A surface Zr atom (bonded to 6 O and H; 1.3 Å below the adsorbate-free surface's top heavy atom) beside intact adsorbed SiH2Cl2 on OH-terminated m-ZrO2(-111) (4.5 bridging OH nm⁻²) (surface coverage 0.75 nm⁻²) was studied in r²SCAN+rVV10 (remark: at best metastable, as a reacted form is lower; a bond of the surface opens), where its shortest Zr–O bond length equals 2.03 Å, its d_max(Zr–O) equals 2.31 Å and its d_Zr-H equals 2.18 Å. Sb-substituted Zn2SnO4 (P4122) (6.25% Sn-site substitution, [Sb] = 7.7×10²⁰ cm⁻³) (periodically repeated neutral dopants, lattice constants fixed at the undoped r2SCAN values, no SOC) was studied in TASK on r²SCAN geometries (remark: the same calculation in HSE06 missed its lab check), where its calculated doping-induced band gap change between the host-like band edges equals -0.092 eV.